Computed values

MACE-MPA-0 (machine-learned potential) predicts that MoCr7 [I4/mmm] ((001)-plane biaxial strain: -1%) has a volume per atom of 12 Å^3/atom. PET-MAD-S 1.6 (machine-learned potential) predicts that Hf3LiAl2 [P4/mmm] has a volume per atom of 19 Å^3/atom. GGA-PBEsol gives Nb2Ru [P-3m1] (remark: without LO-TO splitting) a highest phonon wavenumber at q = 0 (without LO–TO splitting) of 249 1/cm. PET-MAD-S 1.6+D3(BJ) (machine-learned potential) predicts that K3Cu2AgC6 [C2/m] has an incompressibility of 35 GPa.